Compound; Symmetry; System; Method; Result
Bi5YLa4; I4/m, No. 87; -; r²SCAN+rVV10; "avg. Bader vol. (La) 24.9 Å³; avg. Bader vol. (Y) 18.6 Å³; avg. Bader vol. (Bi) 47.0 Å³"
Al7Ir4Ca3; C2/m, No. 12; -; DFT-r2SCAN; "real part of the relative permittivity at 633 nm -6.5; imaginary part of the dielectric constant at a wavelength of 633 nm 18"
C4H8BNaO4; C2/c, No. 15; -; r²SCAN+rVV10; "average net Bader charge per Na atom 0.89 e; average net Bader charge per H atom 0.01 e; average net Bader charge per B atom 2.41 e; average net Bader charge per C atom 0.51 e; average net Bader charge per O atom -1.37 e"
GaZn4Pt3La2; P-4m2, No. 115; -; DFT-r2SCAN; "hyperbolic bandwidth 0.00 eV; interband ε_2 averaged over 800–2500 nm 40"
ScInB2O6; R-3, No. 148; -; DFT-r2SCAN; bulk modulus B_0 175 GPa
MgCuNdSe3; P2_1/m, No. 11; -; DFT-r2SCAN; E_form -1.45 eV atom⁻¹
InNiCsCl6; P312, No. 149; -; DFT-HSE06; largest absolute integrated magnetization in any Ni atomic sphere 1.70 μ_B
Ni2Co3Y; P6/mmm, No. 191; -; DFT-r2SCAN; "absorption cross section per particle volume (C_abs/V) for a small sphere immersed in water, 400 to 700 nm 15 μm²/μm³; absorption cross section per particle volume (C_abs/V) for a small sphere immersed in water, 700 to 1350 nm 4.6 μm²/μm³"
GaRb5Cl6; C2/m, No. 12; -; r²SCAN+rVV10; V/N 33.6 A^3/atom
Cu6Pd6Sr; Immm, No. 71; -; DFT-r2SCAN; "hyperbolic bandwidth 0.00 eV; interband ε_2 averaged over 800–2500 nm 30"
InAuAg2; F-43m, No. 216; Mössbauer signal from 197Au nuclei; DFT-r2SCAN; QS(Au) 0.00 mm/s
CH4FMgNa3O7P2; P21/m; -; DFT-HSE06; "computed smallest valence-to-conduction band separation at the same k-point 6.93 eV; computed SOC-corrected band gap 6.93 eV"
NiCaGe2; Immm, No. 71; -; DFT-r2SCAN; "real part of the relative permittivity at 633 nm -1.9; imaginary part of the dielectric constant at a wavelength of 633 nm 16"
Pt6Fe5Ge; Immm, No. 71; -; DFT-r2SCAN; "Fe spin moment magnitude (with SOC) 3.27 μ_B; Pt spin moment magnitude (with SOC) 0.33 μ_B; total spin magnetization with SOC 17.74 μB per formula unit"
LiTl2GeCl5; Cmc21; -; r²SCAN+rVV10; V/N 26.2 A^3/atom
palladium(II) sulfate; P4_2/m, No. 84; -; DFT-r2SCAN; "shortest S–O distance 1.48 Å; shortest Pd–O distance 2.02 Å"
AlRh2Y6; Immm, No. 71; -; DFT-r2SCAN; "stiffness matrix element C11 111 GPa; stiffness matrix element C12 40.9 GPa; stiffness matrix element C13 47.0 GPa; stiffness matrix element C22 95.6 GPa; stiffness matrix element C23 46.6 GPa; stiffness matrix element C33 119 GPa"
RhNiSrAs2; P4/nmm, No. 129; -; DFT-r2SCAN; "PDOS(E_F) of strontium 4d orbitals per eV per atom of Sr 0.40; PDOS(E_F) of nickel 3d orbitals per eV per atom of Ni 0.67; PDOS(E_F) of rhodium 4d orbitals per eV per atom of Rh 1.05; PDOS(E_F) of arsenic 4s orbitals per eV per atom of As 0.060; PDOS(E_F) of arsenic 4p orbitals per eV per atom of As 0.48"
Al3PtSc4; P4/mmm, No. 123; -; DFT-r2SCAN; "real part of the relative permittivity at 633 nm -4.1; imaginary part of the dielectric constant at a wavelength of 633 nm 27"
SrVP2O8; P-1, No. 2; -; r²SCAN+U shifted to the HSE06 gap; "n(589 nm) at 36° from the b axis 1.68; index of refraction at 589 nm for light polarized 24° from the c-axis 1.84; index of refraction at 589 nm along a principal axis tilted 48° from a 1.88"
TiPdTeO6; P-31c, No. 163; -; DFT-r2SCAN; net magnetization 0.00 Bohr magnetons per atom
Sc3AgZn2; P4/mmm; -; DFT-r2SCAN; "spectral reflectance R(λ) at 450 nm 45 %; spectral reflectance R(λ) at 550 nm 45 %; spectral reflectance R(λ) at 633 nm 49 %; spectral reflectance R(λ) at 650 nm 49 %"
Ta2MnS6; P-1, No. 2; -; r²SCAN+rVV10; "rate of change of the band gap with pressure -131 meV/GPa; computed volume deformation potential of the band gap a_V 3.63 eV; computed volume deformation potential of the minimum direct band gap 3.32 eV; volume scaling exponent of the magnetic moment 0.11; inverse volume compressibility 27.8 GPa"
In7Ni2Mg3; Cmmm, No. 65; -; DFT-r2SCAN; "spectral reflectance R(λ) at 450 nm 71 %; spectral reflectance R(λ) at 550 nm 71 %; spectral reflectance R(λ) at 633 nm 73 %; spectral reflectance R(λ) at 650 nm 73 %"
Ni3Zn2Si; Cmmm; -; DFT-r2SCAN; E_form -0.36 eV atom⁻¹
NpNa2F6; C2, No. 5; -; DFT-r2SCAN; E_form -3.60 eV atom⁻¹
Ag3Pd4; I4/mmm, No. 139; -; DFT-r2SCAN; "avg. Bader vol. (Pd) 15.8 Å³; avg. Bader vol. (Ag) 15.8 Å³"
VSe4; C2/c, No. 15; -; r²SCAN+rVV10; "modulus of rigidity (G) 10.5 GPa; Young's modulus (Y) 27.2 GPa; Poisson ratio 0.29; calculated density 4.98 g cm⁻³; inverse volume compressibility 19.1 GPa; universal elastic anisotropy (A_U) 4.1"
UTl2LiS4; P2/m, No. 10; -; DFT-r2SCAN; largest sphere-integrated spin magnetic moment 1.19 μ_B
Bi2Rh2Y; Pmmn, No. 59; -; DFT-r2SCAN; "spectral reflectance R(λ) at 450 nm 47 %; spectral reflectance R(λ) at 550 nm 51 %; spectral reflectance R(λ) at 633 nm 54 %; spectral reflectance R(λ) at 650 nm 55 %"
CuAcSbH; P3m1, No. 156; -; DFT-r2SCAN; "m_h* (ab plane) 0.16 m0; hole effective mass along [001] 0.65 m0"
NaCrPu2N4; Cmcm; -; DFT-r2SCAN; "shortest Cr–N distance 1.83 Å; shortest Pu–N distance 2.28 Å; shortest Na–N distance 2.78 Å"